- reaction Rh(C2H4)2(acac)* + O* → Rh(C2H4)2* + CH3C(O)2CHC(CH3)O* on Rh(100), acac: acetylacetonate: harmonic transition-state theory on RPBE//rev-vdW-DF2 (remark: only an estimate, as no saddle converged) log10 of the forward rate constant in s⁻¹ at 200 °C, per site at unit coverages -2.5, log10 of the forward rate constant in s⁻¹ at 300 °C, per site at unit coverages 0.2, log10 of the forward rate constant in s⁻¹ at 400 °C, per site at unit coverages 2.1, log10(k_rev/s⁻¹) at 300 °C, per site at unit coverages -2.7
- the reaction Ru(cymene)(chd)* → Ru(cymene)* + chd* on Ru(10-15) precovered with 5.9 O per nm², 1.69 nm² cell, chd: 1,3-cyclohexadiene, cymene: p-cymene: harmonic transition-state theory on RPBE//rev-vdW-DF2 (remark: the layer rearranges into a higher form than its reference, and a lower one may exist; an adsorbate's ring lies on the surface, and has nearly left its metal; an adsorbed state may be short-lived; it may split as it lands; the barrier may be far too high, as the path may not begin at the reactant's lowest pose; the search may have missed a lower arrangement of the layer; may be too fast, as any rise to the separated fragments isn't counted; the reactant is unbound in this method, so this means little) base-10 logarithm of the forward reaction rate constant in s⁻¹ at 200 °C 12.1, base-10 logarithm of the forward reaction rate constant in s⁻¹ at 300 °C 12.4, base-10 logarithm of the forward reaction rate constant in s⁻¹ at 400 °C 12.6
- reaction Ir(MeCp)(chd)* → Ir(chd)* + (MeCp)* on Ir(211) precovered with 7.7 NH per nm², 1.82 nm² cell, chd: 1,3-cyclohexadiene: harmonic transition-state theory on optB88-vdW//rev-vdW-DF2 (remark: the same calculation in rev-vdW-DF2 missed its lab check on clean surfaces' barriers; an adsorbate's ring lies on the surface, and has nearly left its metal; the barrier may be far too high, as the path may not begin at the reactant's lowest pose; may be too fast, as any rise to the separated fragments isn't counted) base-10 logarithm of the forward reaction rate constant in s⁻¹ at 200 °C 4.6, base-10 logarithm of the forward reaction rate constant in s⁻¹ at 300 °C 6.0, base-10 logarithm of the forward reaction rate constant in s⁻¹ at 400 °C 7.0
- surface reaction MoOF4(ads) + Si(ads) → MoOF3(ads) + SiF(ads) on Mo(110) bearing 10.7 preadsorbed Si per nm², supercell area of 1.12 nm²: harmonic transition-state theory on rev-vdW-DF2 (remark: this method missed its lab check on clean surfaces' barriers; an adsorbed state may be short-lived; a lower path, on which other bonds change too, may exist; the barrier may be too low, as DFT didn't follow the whole path; DFT didn't follow the whole path; may be too fast, as any rise to the separated fragments isn't counted) log10 of the forward rate constant in s⁻¹ at 200 °C, per site at unit coverages 6.6, log10 of the forward rate constant in s⁻¹ at 300 °C, per site at unit coverages 7.6, log10 of the forward rate constant in s⁻¹ at 400 °C, per site at unit coverages 8.3
- the reaction MoBr4* → MoBr3* + Br* on Si-terminated tetragonal MoSi2(112) precovered with 6.5 Br per nm², 1.24 nm² cell: harmonic transition-state theory on optB88-vdW//rev-vdW-DF2 (remark: the same calculation in rev-vdW-DF2 missed its lab check on clean surfaces' barriers; the surface itself rearranges; the layer has a lower arrangement that the search missed; the saddle has no imaginary mode on a rigid slab; the layer rearranges into a higher form than its reference, and a lower one may exist; getting through the layer probably has a higher barrier; may be too fast, as any rise to the separated fragments isn't counted) base-10 logarithm of the forward reaction rate constant in s⁻¹ at 200 °C -8.6, base-10 logarithm of the forward reaction rate constant in s⁻¹ at 300 °C -5.3, base-10 logarithm of the forward reaction rate constant in s⁻¹ at 400 °C -3.0